Mo Σ9(114) GB with S segregated to the spacious substitutional site by LDA (SIESTA, unrelaxed, minimal basis) -> specific resistance 0.7576 fΩ m²
(101̄5) grain boundary in ruthenium with carbon occupying interstice 2, carbon replacing the host atom at the spacious site and sulfur replacing that at the compressed site by PET-MAD (a learned potential, grain ang: 18, relaxed ang: 12) -> segregation energy per defect -0.611 eV, excess volume 0.962 Å